Simulation summary

ordered Cs<sub>0.5</sub>K<sub>1.5</sub>S<sub>0.5</sub>Se<sub>0.5</sub> (space group R3m); r²SCAN; volume 39.0 Å³ per atom
TiMgN<sub>2</sub> (space group R-3m); PET-MAD-S 1.6 (machine-learned potential); volume 9.9 Å³ per atom